DFT results

Q: What does HSE06 give for beryllium manganese telluride (BeMnTe2) (I-42d)?
A: The electron effective mass is 0.75 m_e.

Task: estimate the r²SCAN+D3(BJ) result for C18H10Cl2 (P-1) (at 2 gigapascals) (remark: doubtful).
Answer: electron effective mass 4.07 m_e